First-principles data

According to r²SCAN, a Zn atom (bonded to 4 O at 1.95 to 2.03 Å) in amorphous In-Zn oxide (In:Zn = 1:3) (defect-free, quenched sample 5) (remark: such values missed their lab check; a learned potential made the glass; the sign means little, as η is near 1) has a C_Q(⁶⁷Zn) of 13.5 MHz and an EFG asymmetry parameter η of 0.98.
According to HSE06 on r²SCAN geometries, a Zn atom (bonded to 5 O; to 4 O without the defect; 3.71 Å from the defect) at an O vacancy holding one H (charge -1; as H on metal; the missing O was bonded to 2 In and 1 Zn; nearest metals In at 1.7 Å, Zn at 1.8 Å, In at 2.6 Å, Zn at 2.8 Å and In at 3.0 Å) in non-crystalline In-Zn oxide of metal composition In:Zn = 1:5 (remark: such values missed their lab check; a learned potential made the glass; it may ionize in a larger cell; metals trap two of the electrons, and in HSE06 such forms are almost never as stable as charge +1) has a C_Q(⁶⁷Zn) of -12.4 MHz.